r²SCAN gives the (111) face of Ta6FeIr in Pm-3 (remark: on (111), next to Ta, at a higher saddle than the lowest, with the bond at 1.44 Å) a r2SCAN transition-state energy for CH4 dissociation of 0.28 eV.